DFT results

At the DFT-r2SCAN level, intermetallic Ti4Al in Imma, orthorhombic shows a Ti–Ti nearest-neighbor distance of 2.63 Å and a NN Ti–Al separation of 2.78 Å.
At the DFT-r2SCAN level, GdZnSbO in P4/nmm, tetragonal shows a NN Gd–O separation of 2.31 Å and a NN Zn–Sb separation of 2.70 Å.
According to DFT-r2SCAN, intermetallic ZrPt6Cu5 in Cmmm, orthorhombic has a NN Pt–Cu separation of 2.63 Å and a NN Zr–Pt separation of 2.72 Å.
At the r2SCAN+rVV10 level, SrEuPBr in R3m, rhombohedral shows a NN Eu–P separation of 2.92 Å, a NN Sr–P separation of 2.99 Å and a NN Eu–Br separation of 3.26 Å.
According to DFT-r2SCAN, intermetallic Ca2RhAu3Ga4 in P-4m2, tetragonal has a NN Au–Ga separation of 2.53 Å, a NN Rh–Ga separation of 2.53 Å and a NN Ca–Au separation of 3.17 Å.
At the r2SCAN+U level, Tm2Cu2O5 in Pna21 shows a NN Cu–O separation of 1.93 Å and a NN Tm–O separation of 2.18 Å.
According to DFT-r2SCAN, CaBi2O3(TeO3) in R3 has a NN Te–O separation of 1.95 Å, a NN Bi–O separation of 2.18 Å and a NN Ca–O separation of 2.37 Å.
According to r2SCAN+U+rVV10, rubidium titanium iodide (RbTiI3) in P1, triclinic has a NN Ti–I separation of 2.91 Å and a NN Rb–I separation of 3.67 Å.